Tetrakis(dimethylamido)hafnium adsorbed on a full inhibitor layer of butanethiol (bound by BuSH + OH* → C4H9S* + H2O; 5.8 per nm²) on hydroxylated hexagonal La2O3(0001), with 10.0 OH per nm² (1.20 nm² cell, gas at 10 Pa) was studied in transition-state theory on optB88-vdW//r2SCAN+rVV10 (remark: not checked against measurements; the slab has a lower form; the surface has many forms, and lower ones may exist; with estimated vibrations), where its log10 θeq of the intact molecule at 250 °C, neglecting reactions equals -7.8.